First-principles data

compound & space group & functional & density of states within about 0.2 eV of the Fermi level [states/eV per atom] \\
\hline
LaIn$_2$SiGe & I4mm, tetragonal & DFT (PBEsol) & 0.577 \\